Calculated properties

Task: estimate the r2SCAN result for ordered FeSe1.5S0.5 in Pm, No. 6.
Answer: magnetic moment per atom 0.00 μ_B/atom

Q: What does r2SCAN give for U3O8(OH)2 in P-1?
A: The magnetic moment per atom is 0.00 μ_B/atom.

Task: estimate the r²SCAN+U result for MgMnAl2O6 in R3, No. 146 (remark: the magnetic order is undecided).
Answer: magnetic moment per atom 0.30 μ_B/atom

Q: What does r2SCAN give for ordered Sr0.5Ca0.5N in C2/m, No. 12?
A: The magnetic moment per atom is 0.00 μ_B/atom.

Task: estimate the r2SCAN result for Cu2O(SeO3) in C2/m, No. 12.
Answer: magnetic moment per atom 0.00 μ_B/atom
Experimentally, Cu2O(SeO3) (P213) has a saturation moment per atom of 0.151 μB (single crystal, 5 K, magnetometry).

Q: What does r2SCAN give for CeYNi2P2 in P-3m1?
A: The magnetic moment per atom is 0.15 μ_B/atom.

Q: What does r2SCAN give for Cu2SiO4 in I41/amd?
A: The magnetic moment per atom is 0.00 μ_B/atom.

Q: What does PBE give for HfTa2B6 in C2/m, No. 12?
A: The magnetic moment per atom is 0.00 μ_B/atom.

Q: What does r²SCAN+U give for KSrFe2O3F3 in Pmma, No. 51?
A: The magnetic moment per atom is 0.00 μ_B/atom.

Q: What does r²SCANh give for BaCa4S5 in C2/m?
A: The magnetic moment per atom is 0.00 μ_B/atom.

Task: estimate the r2SCAN result for PbAs2O6 in P-31m, No. 162.
Answer: magnetic moment per atom 0.00 μ_B/atom

Q: What does r2SCAN give for BaCu2ZrSe4 in P2/c, No. 13?
A: The magnetic moment per atom is 0.00 μ_B/atom.

Q: What does r2SCAN give for Ba2RhNbO6 in Fm-3m, No. 225?
A: The magnetic moment per atom is 0.00 μ_B/atom.

Task: estimate the PBE result for Li7Si2B in R-3m, No. 166.
Answer: magnetic moment per atom 0.00 μ_B/atom

Q: What does r²SCAN0 give for LuYCl6 in C2, No. 5?
A: The magnetic moment per atom is 0.00 μ_B/atom.

Q: What does r2SCAN give for Rb4BaS3 in Imm2, No. 44?
A: The magnetic moment per atom is 0.00 μ_B/atom.

Q: What does r2SCAN give for BaZnS2 in I-42d, No. 122?
A: The magnetic moment per atom is 0.00 μ_B/atom.

Task: estimate the r2SCAN result for La2GeI2 in P-3m1, No. 164.
Answer: magnetic moment per atom 0.00 μ_B/atom

Q: What does HSE06+D3 give for AgBiSeBr2 in Cmcm?
A: The magnetic moment per atom is 0.00 μ_B/atom.

Q: What does r²SCAN+U give for Fe2SiO6 in P312?
A: The magnetic moment per atom is 0.00 μ_B/atom.

Task: estimate the r2SCAN result for CeFe2Ni2Si in Cmmm.
Answer: magnetic moment per atom 0.00 μ_B/atom

Task: estimate the r²SCANh result for LiB3O5 in Cm, No. 8.
Answer: magnetic moment per atom 0.00 μ_B/atom

Q: What does r2SCAN give for Cs3Sb3O8 in P-3m1, No. 164?
A: The magnetic moment per atom is 0.00 μ_B/atom.

Q: What does r²SCAN+rVV10 give for Cs2AgCuO4 in Amm2, No. 38?
A: The magnetic moment per atom is 0.00 μ_B/atom.